Calculated properties

added chlorine atom in amorphous TiN, in one cell, at the most stable site, with nearby atoms Ti 2.37, Ti 2.46, Ti 2.53, Ti 2.61, N 2.67, Ti 2.77 Å away | r2SCAN meta-GGA (remark: a most stable site has a host atom moved to another place, and a lower one may have been missed; a learned potential made the glass) | vibrational frequency of Cl in the fixed host (lowest of three modes) 242 cm⁻¹ | vibrational frequency of Cl in the fixed host (middle of three modes) 250 cm⁻¹ | vibrational frequency of Cl in the fixed host (highest of three modes) 328 cm⁻¹
subsurface interstitial Cl under the N-terminated ε-TaN(10-11) surface, 1.2 Cl atoms/nm², most stable site 2.15 to 4.3 Å deep | rev-vdW-DF2 (remark: metastable, as a structure with a displaced host atom lies lower) | vibrational frequency of Cl in the fixed host (lowest of three modes) 493 cm⁻¹ | vibrational frequency of Cl in the fixed host (middle of three modes) 502 cm⁻¹ | vibrational frequency of Cl in the fixed host (highest of three modes) 513 cm⁻¹
an extra Cl atom in amorphous Ta75Si25, in one cell, at the most stable site, with nearby atoms Ta 2.41, Ta 2.42, Ta 2.45, Ta 2.54, Ta 2.57, Si 2.74, Si 2.75 Å away | r2SCAN meta-GGA (remark: a most stable site has a host atom moved to another place, and a lower one may have been missed; a learned potential made the glass) | vibrational frequency of Cl in the fixed host (lowest of three modes) 217 cm⁻¹ | vibrational frequency of Cl in the fixed host (middle of three modes) 332 cm⁻¹ | vibrational frequency of Cl in the fixed host (highest of three modes) 365 cm⁻¹
added chlorine atom in amorphous Ru<sub>72</sub>B<sub>28</sub>, in one cell, at the most stable site, with nearby atoms Ru 2.32, Ru 2.40, Ru 2.41, Ru 2.49, Ru 2.91, Ru 2.92, Ru 2.93 Å away | r2SCAN meta-GGA (remark: a most stable site has a host atom moved to another place, and a lower one may have been missed; a learned potential made the glass) | vibrational frequency of Cl in the fixed host (lowest of three modes) 173 cm⁻¹ | vibrational frequency of Cl in the fixed host (middle of three modes) 216 cm⁻¹ | vibrational frequency of Cl in the fixed host (highest of three modes) 289 cm⁻¹